## W-Cr compound W2Cr [Cmcm, No. 63]
MACE-MPA-0 (machine-learned potential) results
volume: 14.7 Å³ per atom

## Rb2PbSnGeSe4 [Cm]
PBEsol results
volume: 30.3 Å³ per atom